| Crystal | System | Theory | Result |
|---|---|---|---|
| single gas-phase pair of neutral O and Na atoms | lowest unrestricted SCF solution located | scalar-relativistic r²SCAN | S² expectation value at an internuclear distance of 0.07 Å 0.75; S² expectation value at an internuclear distance of 0.1 Å 0.75; S² expectation value at an internuclear distance of 0.125 Å 0.75; S² expectation value at an internuclear distance of 0.15 Å 0.75; S² expectation value at an internuclear distance of 0.2 Å 0.77; S² expectation value at an internuclear distance of 0.25 Å 0.77 |
| single gas-phase pair of neutral H and Y atoms | lowest unrestricted SCF solution located | scalar-relativistic r²SCAN | S² expectation value at an internuclear distance of 0.6 Å 0.00; S² expectation value at an internuclear distance of 0.7 Å 0.00; S² expectation value at an internuclear distance of 0.8 Å 0.00; S² expectation value at an internuclear distance of 0.9 Å 0.00; S² expectation value at an internuclear distance of 1 Å 0.00; S² expectation value at an internuclear distance of 1.1 Å 0.00 |
| single gas-phase pair of neutral He and Mg atoms | lowest unrestricted SCF solution located | scalar-relativistic r²SCAN | S² expectation value at an internuclear distance of 0.05 Å 2.01; S² expectation value at an internuclear distance of 0.07 Å 2.01; S² expectation value at an internuclear distance of 0.1 Å 2.01; S² expectation value at an internuclear distance of 0.125 Å 2.01; S² expectation value at an internuclear distance of 0.15 Å 2.01; S² expectation value at an internuclear distance of 0.2 Å 2.01 |
| single gas-phase pair of neutral B and Ge atoms | lowest unrestricted SCF solution located | scalar-relativistic r²SCAN | S² expectation value at an internuclear distance of 0.1 Å 0.75; S² expectation value at an internuclear distance of 0.125 Å 0.75; S² expectation value at an internuclear distance of 0.15 Å 0.75; S² expectation value at an internuclear distance of 0.2 Å 0.75; S² expectation value at an internuclear distance of 0.25 Å 0.75; S² expectation value at an internuclear distance of 0.3 Å 0.75 |
| single gas-phase pair of neutral Ga and Re atoms | lowest unrestricted SCF solution located | scalar-relativistic r²SCAN | S² expectation value at an internuclear distance of 0.8 Å 0.00; S² expectation value at an internuclear distance of 0.9 Å 0.00; S² expectation value at an internuclear distance of 1 Å 0.00; S² expectation value at an internuclear distance of 1.1 Å 0.00; S² expectation value at an internuclear distance of 1.2 Å 2.02; S² expectation value at an internuclear distance of 1.3 Å 2.01 |
| an isolated pair of neutral S atoms | lowest electronic state found, spin-unrestricted | scalar-relativistic r²SCAN | S² expectation value at an internuclear distance of 0.15 Å 0.00; S² expectation value at an internuclear distance of 0.2 Å 0.00; S² expectation value at an internuclear distance of 0.25 Å 0.00; S² expectation value at an internuclear distance of 0.3 Å 0.00; S² expectation value at an internuclear distance of 0.35 Å 0.00; S² expectation value at an internuclear distance of 0.4 Å 1.00 |
| an isolated pair of neutral P and V atoms | lowest electronic state found, spin-unrestricted | scalar-relativistic r²SCAN | S² expectation value at an internuclear distance of 0.15 Å 0.00; S² expectation value at an internuclear distance of 0.2 Å 0.00; S² expectation value at an internuclear distance of 0.25 Å 0.00; S² expectation value at an internuclear distance of 0.3 Å 2.00; S² expectation value at an internuclear distance of 0.35 Å 0.00; S² expectation value at an internuclear distance of 0.4 Å 0.00 |
| single gas-phase pair of neutral H and Rb atoms | lowest unrestricted SCF solution located | scalar-relativistic r²SCAN | S² expectation value at an internuclear distance of 0.6 Å 0.00; S² expectation value at an internuclear distance of 0.7 Å 2.00; S² expectation value at an internuclear distance of 0.8 Å 2.00; S² expectation value at an internuclear distance of 0.9 Å 2.00; S² expectation value at an internuclear distance of 1 Å 0.66; S² expectation value at an internuclear distance of 1.1 Å 0.00 |